V3CrAl5 (space group Imm2) / PET-OMat-S (machine-learned potential) / Debye temperature (elastic) 456.7 K
La3Co2Ga3 (space group C2/m) / DFT (PBEsol) / Debye temperature (elastic) 258.7 K
AlInBi4Se8 (space group P2/m) / MACE-MPA-0 (machine-learned potential) / Debye temperature (elastic) 151.1 K
Zr3RuO (space group Cmcm) / r2SCAN meta-GGA / Debye temperature (elastic) 390.6 K
Sc6Rh5Ge (space group Immm) / DFT (PBEsol) / Debye temperature (elastic) 350.0 K
SrMg2Zn2O5 (space group C2/m) / rigid-ion Morse (force field) / Debye temperature (elastic) 525.3 K
SnPb4Si (space group Cm) / SevenNet-l3i5 (machine-learned potential) (remark: doubtful: it relaxed to a cell whose proportions differ from the given one's by over 8%) / Debye temperature (elastic) 74.23 K
V6Mo2Mn (space group C2/m) / DFT (PBEsol) / Debye temperature (elastic) 405.1 K
Zr3N2 (space group Immm) / DFT (PBEsol) / Debye temperature (elastic) 546.3 K
Mg5STe4 (space group I-4m2) / DFT (PBEsol) / Debye temperature (elastic) 197.1 K
AgAlSSe (space group Cc) / PET-OMat-S (machine-learned potential) / Debye temperature (elastic) 240.3 K
CuZnGaS3 (space group Cm) / PET-OMat-S (machine-learned potential) / Debye temperature (elastic) 354.0 K
CsRbPdSe2 (space group C2/m) / BEEF-vdW / Debye temperature (elastic) 156.6 K
InGaAl3As5 (space group Cm) / PET-OMAD-S (machine-learned potential) / Debye temperature (elastic) 313.6 K
Ti2Co3Ir2Pt (space group C2/m) / HSE06 hybrid DFT / Debye temperature (elastic) 493.8 K
Co4NiAl3 (space group Cmmm) / EAM (force field) / Debye temperature (elastic) 470.3 K
AgRh5Co6Al4 (space group Cm) / PET-OMat-S (machine-learned potential) / Debye temperature (elastic) 397.4 K
Rb2AuBr4 (space group P4/mmm) / DFT (PBEsol) / Debye temperature (elastic) 117.9 K
Ti6AuGa5 (space group Immm) / DFT (PBEsol) / Debye temperature (elastic) 392.1 K
CdSbAsO5 (space group P-1) / MACE-MPA-0 (machine-learned potential) / Debye temperature (elastic) 285.9 K
LaPtGe2 (space group Cmcm) / DFT (PBEsol) / Debye temperature (elastic) 268.2 K
MoRuIr6Co4 (space group P-1) / SevenNet-0 (machine-learned potential) / Debye temperature (elastic) 258.7 K
Ti4Rh4As3P (space group P-43m) / HSE06 hybrid DFT / Debye temperature (elastic) 398.5 K
LaZnAsN (space group R3m) / DFT (PBEsol) / Debye temperature (elastic) 238.6 K